{"formula": "reaction Mo((CH3)3CNH)((CH3)3CN)(NH)* + H* → Mo((CH3)3CN)(NH)* + (CH3)3CNH2* on Mo/N-terminated β-Mo2N(001)", "xc": "r2SCAN+rVV10//rev-vdW-DF2", "remark": "the same calculation in rev-vdW-DF2 missed its lab check", "activation barrier from the separately adsorbed reactants [eV]": 1.90}